First-principles data

| formula | space group | case | method | remark | formation enthalpy [eV] |
|---|---|---|---|---|---|
| orthorhombic strontium digermanide | - | neutral interstitial argon atom (Ar_i), supercell size: 24 atoms, chemical potential limit: Ge-rich | DFT-r2SCAN | doubtful | 3.45 |
| Sc3AuO | I4/mcm | neutral oxygen vacancy (V_O), 30-atom cell, μi = μi(pure element) | DFT-PBEsol | - | 6.84 |
| ordered Cd0.875Zn0.125Se | Cm | neutral selenium vacancy (V_Se) (site 8 of 8), 32-atom cell, μi = μi(pure element) | DFT (LDA) | doubtful: it includes the strain energy of another functional's geometry | 3.10 |
| AuCu2GaS4 | I-42m | neutral sulfur-on-gold antisite (S_Au), 32-atom cell, μi = μi(pure element) | DFT-PBEsol | - | 1.19 |
| Y4CNS2 | P-3m1 | neutral N vacancy, 32-atom cell, from the pure elements | r2SCAN+rVV10 | doubtful: it includes the strain energy of another functional's geometry | 4.84 |
| ordered Hf0.5Ti0.5Se1.5Te0.5 | Pm | neutral selenium vacancy (V_Se) (site 1 of 3), 24-atom cell, μi = μi(pure element) | r2SCAN+D3(BJ) | - | 3.17 |
| ordered Hg0.2Zn0.8S0.6Te0.4 | Cm | neutral zinc vacancy (V_Zn) (next to 4 S), 30-atom cell, μi = μi(pure element) | DFT-r2SCAN | - | 3.38 |
| Ti3Ir | Fm-3m | neutral titanium vacancy (V_Ti) (next to 8 Ti), supercell size: 32 atoms, chemical potential limit: Ir-rich | DFT-r2SCAN | - | -0.37 |
| ZrMo3S7Te | P3m1 | neutral S vacancy (site 6 of 7), 36-atom cell, from the pure elements | r2SCAN+rVV10 | doubtful: it includes the strain energy of another functional's geometry | 3.60 |
| VIrRh2 | P4/mmm | neutral interstitial carbon atom (C_i), 32-atom cell, μi = μi(pure element) | SCAN | doubtful: it includes the strain energy of another functional's geometry | 1.32 |
| cubic perovskite potassium trifluorocuprate(II) | - | neutral interstitial hydrogen atom (H_i), 40-atom cell, μi = μi(pure element) | rMS-RPBEl | doubtful: it includes the strain energy of another functional's geometry | 3.17 |
| RhPd2In4 | I4/mmm | neutral palladium vacancy (V_Pd), 28-atom cell, μi = μi(pure element) | PET-OMat-S (machine-learned potential) | - | 0.81 |
| K3Cu3P2 | R-3m | neutral copper vacancy (V_Cu), 32-atom cell, μi = μi(pure element) | DFT-r2SCAN | - | 1.17 |
| VTaO4 | P2/c | neutral vanadium-on-tantalum antisite, 24-atom cell, μi = μi(pure element) | optB88-vdW | doubtful: it includes the strain energy of another functional's geometry | 1.35 |
| Zr10Ga3Sb3 | P-62m | neutral Ga vacancy, 32-atom cell, from the pure elements | DFT-r2SCAN | - | 3.83 |
| PtNiCu6 | C2/m | neutral platinum-on-copper antisite (Pt_Cu) (next to 8 Cu, 3 Ni and 1 Pt), 32-atom cell, μi = μi(pure element) | DFT-HSE06 | doubtful: it includes the strain energy of another functional's geometry | -0.22 |
| LiTaCoAl | F-43m | neutral tantalum-on-lithium antisite (Ta_Li), 32-atom cell, μi = μi(pure element) | r2SCAN+rVV10 | - | 2.50 |
| AuInTe2 | Pbcn | neutral gold vacancy (V_Au), 32-atom cell, μi = μi(pure element) | HSE06+D3(BJ) | doubtful: it includes the strain energy of another functional's geometry | 1.08 |
| Sn8Si7C | P1 | neutral Si vacancy (site 3 of 7), 32-atom cell, from the pure elements | DFT (LDA) | - | 0.35 |
| La3TlC | Pm-3m | neutral lanthanum vacancy (V_La), 35-atom cell, μi = μi(pure element) | DFT-HSE06 | doubtful: it includes the strain energy of another functional's geometry | 2.42 |
| ordered Mg3Ga0.5Al0.5 | P4/mmm | neutral aluminum vacancy (V_Al), 64-atom cell, μi = μi(pure element) | BEEF-vdW | doubtful: it includes the strain energy of another functional's geometry | 0.95 |
| Pd14InSb | P4/mmm | neutral In-on-Pd antisite (site 2 of 5), 32-atom cell, from the pure elements | DFT-r2SCAN | - | -1.77 |
| HfTi4Se5Te5 | P3m1 | neutral Se vacancy (site 1 of 5), 45-atom cell, from the pure elements | DFT (LDA) | doubtful: it includes the strain energy of another functional's geometry | 2.86 |
| InSbTe2 | P4/mmm | neutral antimony vacancy (V_Sb), 32-atom cell, μi = μi(pure element) | PET-OMat-S (machine-learned potential) | - | -0.63 |
| La7Bi2SbN2 | I4/mmm | neutral interstitial oxygen atom (O_i), 24-atom cell, μi = μi(pure element) | DFT-r2SCAN | - | -4.30 |
| CaRu2C2 | I4/mmm | neutral calcium-on-ruthenium antisite (Ca_Ru), 25-atom cell, μi = μi(pure element) | DFT-PBEsol | - | 1.50 |
| ScRh3B2 | P6/mmm | neutral scandium vacancy (V_Sc), 36-atom cell, μi = μi(pure element) | DFT (LDA) | doubtful: it includes the strain energy of another functional's geometry | 4.06 |
| TaMn2Ga | Fm-3m | neutral interstitial hydrogen atom (H_i), 32-atom cell, μi = μi(pure element) | PET-OMat-S (machine-learned potential) | - | 0.54 |
| NbNi2Al3 | P4/mmm | neutral aluminum vacancy (V_Al) (4-fold site), 24-atom cell, μi = μi(pure element) | MACE-MPA-0 (machine-learned potential) | - | 2.52 |
| Y4SnBi2 | I-42d | neutral yttrium interstitial (Y_i), 28-atom cell, μi = μi(pure element) | DFT-r2SCAN | - | 3.15 |
| AuAl7 | Fm-3m | neutral Au vacancy, 64-atom cell, Au-rich | PET-OMat-S (machine-learned potential) | - | 1.14 |
| MgZr3Pd12 | P4/mmm | neutral zirconium vacancy (V_Zr) (site 2 of 2), 32-atom cell, μi = μi(pure element) | r2SCAN+SOC | doubtful: it includes the strain energy of another functional's geometry | 5.18 |